SiC (polytype 4H, dopant Al, dopant concentration 10^18.7/cm³, growth temp. 1600 °C, anion share 1) / VASP (PBEsol) / log₁₀(p/cm⁻³) 17.99 / log10 of the compensating charge concentration in cm⁻³ 12.61 / chemical-potential supersaturation -0.926 eV
SnS:Na (N_Na = 10^18.56 cm⁻³, T_growth = 300 °C, anion share = 1) / VASP (PBEsol with hybrid band edges) / log₁₀(p/cm⁻³) 18.61 / chemical-potential supersaturation -0.274 eV
GaP, doped with 10^16.75 cm⁻³ Zn, grown at 850 °C with anion share 0.3 and 10^−1 bar of hydrogen, annealed at 550 °C / VASP (PBEsol with hybrid band edges) / log₁₀(p/cm⁻³) 16.73 / acceptor ionisation energy 0.0451 eV / base-10 logarithm of the equilibrium solubility in cm⁻³ 19.24 / chemical-potential supersaturation -1.01 eV
GeSi alloy (Si fraction: 43%, dopant: Ga, doping level: 10^19.62/cm³, growth temperature: 900 °C) / VASP (PBEsol with hybrid band edges) / log₁₀(p/cm⁻³) 19.62 / acceptor ionisation energy 0.0232 eV / log10 of the compensating charge concentration in cm⁻³ 13.03 / chemical-potential supersaturation -0.360 eV
4H polytype of SiC containing 10^17.5 Al dopant atoms/cm³ after growth at 2200 °C in a 10^−1 bar hydrogen ambient with anion share 1 / VASP (PBEsol with hybrid band edges) (remark: hydrogen from H2 or its compound with the anion, whichever gives it the lower chemical potential) / log₁₀(p/cm⁻³) 15.49 / log10 of the compensating charge concentration in cm⁻³ 15.07 / base-10 logarithm of the equilibrium solubility in cm⁻³ 20.36 / chemical-potential supersaturation -2.00 eV
GaP grown in a hydrogen ambient (10^−1 bar, 950 °C, anion share 0.5) with Zn at a doping level of 10^19.3 cm⁻³ and given a post-growth anneal at 550 °C / HSE (33% exact exchange) defect energies in mass action / log₁₀(p/cm⁻³) 19.24
GaAs grown in a hydrogen ambient (10^−1 bar, 1000 °C, anion share 0.8) with Zn at a doping level of 10^20.44 cm⁻³ and given a post-growth anneal at 550 °C / our DFT code (r2SCAN) / log₁₀(p/cm⁻³) 20.44 / acceptor ionisation energy 0.0222 eV / chemical-potential supersaturation -0.205 eV
ZnTe doped with lithium (10^20.65 cm⁻³) and aluminum (10^20.6 cm⁻³) and annealed at 500 °C following growth at 1000 °C in 10^−1 bar of hydrogen with anion share 1 / HSE (33% exact exchange) defect energies in mass action / log₁₀(p/cm⁻³) 19.10
SnSe:Na (N_Na = 10^20.35 cm⁻³, T_growth = 600 °C, anion share = 1) / VASP (PBEsol with hybrid band edges) / log₁₀(p/cm⁻³) 20.35 / acceptor ionisation energy 0.00163 eV / log10 of the compensating charge concentration in cm⁻³ 17.47 / chemical-potential supersaturation 0.0409 eV
CuI, doped with 10^15 cm⁻³ Li and 10^19.5 cm⁻³ Ag, grown at 350 °C with anion share 1 / VASP (PBEsol with hybrid band edges) / log₁₀(p/cm⁻³) 19.48 / log10 of the compensating charge concentration in cm⁻³ 17.9 / base-10 logarithm of the equilibrium solubility in cm⁻³ 21.44 / chemical-potential supersaturation -0.240 eV
silver-doped CdTe with a dopant concentration of 10^16.5 cm⁻³, grown at 900 °C and anion share 1 / VASP (PBEsol with hybrid band edges) / log₁₀(p/cm⁻³) 17.28 / log10 of the compensating charge concentration in cm⁻³ 16.43
BAs:Be (N_Be = 10^18.95 cm⁻³, T_growth = 900 °C, anion share = 0.25) / our DFT code (r2SCAN) / log₁₀(p/cm⁻³) 18.95 / acceptor ionisation energy 0.0464 eV / chemical-potential supersaturation -0.269 eV
GaAs:Be (N_Be = 10^18.45 cm⁻³, T_growth = 600 °C, anion share = 0.65) / VASP (PBEsol with hybrid band edges) / log₁₀(p/cm⁻³) 18.45 / log10 of the compensating charge concentration in cm⁻³ 14.5 / chemical-potential supersaturation -0.483 eV
GaAs alloyed with 23% AlAs, co-doped with 10^18.65 cm⁻³ Cd and 10^16.5 cm⁻³ Se and grown at 400 °C with an anion share of 0.42 / VASP (PBEsol with hybrid band edges) / log₁₀(p/cm⁻³) 18.08 / chemical-potential supersaturation 0.567 eV
GaSe co-doped with 10^18 cm⁻³ Be and 10^16 cm⁻³ O and grown at 575 °C with an anion share of 1 / VASP (PBEsol with hybrid band edges) / log₁₀(p/cm⁻³) 13.70 / acceptor ionisation energy 0.297 eV / log10 of the compensating charge concentration in cm⁻³ 17.64 / chemical-potential supersaturation 0.934 eV
WSe₂:Nb (N_Nb = 10^20.6 cm⁻³, T_growth = 1100 °C, anion share = 0.7) / HSE06 defect energies with mass action / log₁₀(p/cm⁻³) 20.60 / chemical-potential supersaturation -0.291 eV
ZnTe:Cu (N_Cu = 10^17.25 cm⁻³, T_growth = 600 °C, anion share = 1) / VASP (PBEsol) / log₁₀(p/cm⁻³) 18.44 / base-10 logarithm of the equilibrium solubility in cm⁻³ 20.19 / chemical-potential supersaturation -0.839 eV
SnO, doped with 10^17.2 cm⁻³ Na, grown at 450 °C with anion share 1 / VASP (PBEsol with hybrid band edges) / log₁₀(p/cm⁻³) 17.19 / chemical-potential supersaturation -0.204 eV
850 °C-grown Si with 10^15/cm³ Ga doping and 10^19.2/cm³ C co-doping / VASP (PBEsol with hybrid band edges) / log₁₀(p/cm⁻³) 15.00 / chemical-potential supersaturation 1.18 eV
WS₂:Ta (N_Ta = 10^20 cm⁻³, T_growth = 900 °C, anion share = 0.8) / HSE06 defect energies in mass action / log₁₀(p/cm⁻³) 18.91 / chemical-potential supersaturation -0.529 eV
GaSb–GaAs mixed crystal with 20% GaAs and Zn impurities at a density of 10^19.7 cm⁻³ (growth conditions: 700 °C, anion share 0.42) / VASP (PBEsol with hybrid band edges) / log₁₀(p/cm⁻³) 19.70 / acceptor ionisation energy 0.0130 eV / chemical-potential supersaturation -0.245 eV
InP, doped with 10^17.3 cm⁻³ Zn, grown at 1000 °C with anion share 0.33 and 10^−1 bar of hydrogen, annealed at 475 °C / VASP (PBEsol with hybrid band edges) / log₁₀(p/cm⁻³) 17.27 / log10 of the compensating charge concentration in cm⁻³ 15.03 / base-10 logarithm of the equilibrium solubility in cm⁻³ 19.79 / chemical-potential supersaturation -0.896 eV
Ge, doped with 10^20 cm⁻³ Ga, grown at 600 °C with 10^−1 bar of hydrogen, annealed at 300 °C / our DFT code (r2SCAN) / log₁₀(p/cm⁻³) 20.00 / acceptor ionisation energy 0.00847 eV / chemical-potential supersaturation -0.490 eV
silicon (dopant: boron, concentration: 10^19.9 atoms/cm³, growth temperature: 750 °C) / VASP (PBEsol with hybrid band edges) / log₁₀(p/cm⁻³) 19.90 / acceptor ionisation energy 0.0274 eV / chemical-potential supersaturation 0.401 eV